Computed values

Within DFT (PBEsol), the band of the Si-O stretch of OH bonded to Si (mixed with the bend of OH bonded to Si; motion of the slab's own bonds; the lower in wavenumber of 2 such; 3 modes per cell) at the reacting site before the step O-H* + SiMe3(NMe2) → O-SiMe3* + HNMe2 on Si0.5Ge0.5(100), dimers OH-terminated on Si and H-terminated on Ge, alternating sides along the row (1.2 nm² cell) (remark: one random arrangement of the alloy) is found to have an average length of the bonds undergoing the stretching vibration of 1.670 angstrom.
A pair made of selenium on a lattice site and a fluorine interstitial defect in Si (charge 0, spin 1/2, about Cs symmetry, nucleus: Si with 4 Si at 2.36 Å, 4.46 Å from the atom with the most spin, mean of 6 alike) was studied in r²SCAN on HSE06 geometries (remark: probably depends on the cell's size; sensitive to the k-mesh), where its atomic spin population (Voronoi partitioning) equals 0.002 electrons.
Within HSE06 on r²SCAN geometries, an O atom (bonded to 1 Ga and 3 Zn; 2.85 Å from the defect) at interstitial H (charge -1; as H on metal; nearest metals Zn at 1.6 Å, Ga at 2.6 Å, Zn at 2.7 Å, Zn at 3.0 Å and Ga at 3.0 Å) in amorphous Ga-Zn-O with Ga:Zn = 1:5 (remark: such values missed their lab check; a learned potential made the glass; usually not the lowest form at this charge; includes a lasting rearrangement of the glass) is found to have a ¹⁷O C_Q of 3.01 MHz.
Within r2SCAN meta-GGA, a pair made of a niobium dopant on a hafnium site and a vacant oxygen site in monoclinic HfO2 (charge +1, on the O site with 4 Hf at 2.14 to 2.25 Å) (remark: the vacancy's electrons may be shared out unevenly) is found to have a Bader atomic charge at a single Hf site (distance to defect centre: 2.8 Å) of 2.54 e, a Bader atomic charge at a single O site (distance to defect centre: 3.0 Å) of -1.25 e, an O QTAIM charge (single atom, 3.1 Å from the defect centre, lower-valued of 2 site types there) of -1.38 e, an O QTAIM charge (single atom, 3.1 Å from the defect centre, higher-valued of 2 site types there) of -1.30 e, a Bader atomic charge at a single O site (distance to defect centre: 3.3 Å) of -1.37 e and a Bader atomic charge at a single O site (distance to defect centre: 3.5 Å) of -1.30 e.
Within LAK on r²SCAN geometries, a Ga atom (bonded to 5 O at 1.86 to 2.09 Å) in amorphous In-Ga-Zn-O (In:Ga:Zn = 4:1:1) (defect-free, quenched sample 7) (remark: such values missed their lab check; a learned potential made the glass; the sign means little, as η is near 1) is found to have a C_Q(⁷¹Ga) of -25.1 MHz.
A pair made of a vanadium dopant on a silicon site and a hydrogen interstitial defect in 4H-SiC (No. 186) (4H polytype, charge -1, spin 1/2, on the hexagonal site of Si, about Cs symmetry, nucleus: C with 3 Si at 1.84 to 1.87 Å and 1 V at 2.00 Å, 2.0 Å from the atom with the most spin, mean of 2 alike) was studied in DD-PBE0 on HSE06 geometries (remark: a mean over unlike nuclei or directions), where its isotropic ¹³C hyperfine coupling constant equals -15.2 MHz, its ¹³C anisotropic hyperfine parameter b (A∥ = a + 2b) equals 1.13 MHz and its atomic spin population (Voronoi partitioning) equals -0.010 electrons.
gaseous Pt(MeCp)Me2 (name: dimethyl(methylcyclopentadienyl)platinum) was studied in binary-encounter-Bethe (BEB) theory on G0W0 levels//ωB97X-D3(BJ) (remark: not checked against measurements), where its total ionization cross section at an incident electron energy of 8 eV equals 0.125 Å², its total ionization cross section at an incident electron energy of 10 eV equals 1.05 Å², its total ionization cross section at an incident electron energy of 12 eV equals 2.70 Å², its total ionization cross section at an incident electron energy of 15 eV equals 6.14 Å², its total ionization cross section at an incident electron energy of 20 eV equals 12.7 Å² and its total ionization cross section at an incident electron energy of 30 eV equals 21.7 Å².
Within TASK on r²SCAN+rVV10 geometries, a wurtzite AlN(0001) capacitor with shorted HfN(110) electrodes (8 cation planes thick, rock-salt HfN strained to fit the film, abrupt single-domain model) (remark: the same calculation in r2SCAN+rVV10 missed its lab check; includes any change in the interface's bonding) is found to have a change in electron Schottky barrier height on polarization reversal (P away from minus toward the electrode) of 1.25 eV.